| crystal | symmetry | functional | result |
|---|---|---|---|
| trigonal Ga2AlB3N6 | P3m1 | PET-OMat-S (machine-learned potential) | shear modulus (Hill average) 131.7 GPa; Young's modulus (Hill average) 332.9 GPa; elastic constant C11 379.8 GPa; elastic constant C12 171.6 GPa; elastic constant C13 97.08 GPa; elastic constant C33 654.8 GPa |
| ScAlN2 | Fd-3m | PBEsol | energy relative to the P4/mmm order -98.21 meV/atom |